Computed values

crystal	symmetry	method	remark	result
CuHgTeCl	Pbam	r2SCAN+rVV10	-	electric field gradient Vzz at Hg -53.1 ×10²¹ V/m²; mercury electric field gradient (EFG) asymmetry parameter 0.00
orthorhombic calcium metaplumbate	-	r2SCAN + spin-orbit coupling	The undoped crystal's own electrons and holes change the coefficient by 10 μV/K or more up to 10¹⁸ per cm³ at 900 K, and the second set's often at heavier doping and lower temperature too. Those values hang on the gap, and on giving electrons and holes the same relaxation time. r2SCAN usually makes a gap too narrow. HSE06 gives these bands a gap of 1.70 eV	intrinsic thermopower at 600 K with a scattering rate proportional to the density of states -1010 μV K⁻¹